{"formula": "O dangling bond (backed by one Si) near the interface of SiO2 on Si(111)", "case": "4.2 Å into the amorphous SiO₂ from interface 1, E_F at the VBM of Si, vs. H₂ molecules", "xc": "DFT-r2SCAN", "remark": "one site in one model; not checked against measurements", "defect formation energy from the H-passivated site, charge state -1 [eV]": 2.38}